DFT results

- GaN (P63mc) with O on 6.25% of the N sites (2.7×10²¹ cm⁻³), periodic array of neutral dopants, at the undoped r2SCAN lattice, no spin-orbit coupling: HSE06 on r²SCAN geometries (remark: not checked against measurements; the Fermi level is uncertain) penetration of the Fermi level into the conduction band 1.913 eV